clean (001) face of HfO2 in the monoclinic phase, C atom (bonded to H, 2 C and Co; one of 5 alike) of intact adsorbed CoCp(CO)2, adsorbed at an areal density of 0.95/nm² / r2SCAN+rVV10 (remark: the surface is metastable, as it has a lower form; a bond of the surface opens) / internuclear distance of the carbon-hydrogen bond 1.08 Å / shortest C–C bond length 1.42 Å / maximum bond distance r_max(C–C) 1.43 Å / internuclear distance of the carbon-cobalt bond 2.10 Å / perpendicular height above the outermost heavy atom of the adsorbate-free substrate 2.3 Å